Simulation summary

* LiPF6 in P42nm, no. 102: HSE06 computed band gap E_g 10.56 eV
* RbNaIn2O4 in P2/m: r2SCAN computed band gap E_g 2.26 eV
* Li2FeAuAs2 in P-4m2: HSE06 computed band gap E_g 0.15 eV
* half-Heusler MgNaP: DD-r²SCANH computed band gap E_g 2.87 eV
* Na2GeOSe2 in Cmc21, no. 36: r²SCANh computed band gap E_g 2.85 eV
* KLiMn2As2 in P4/nmm: r2SCAN computed band gap E_g 1.08 eV
* Ba5O3I4 in Imm2, no. 44: DD-r²SCANH with spin-orbit coupling computed band gap E_g 4.71 eV
* alpha-VAgO3: HSE06 computed band gap E_g 3.17 eV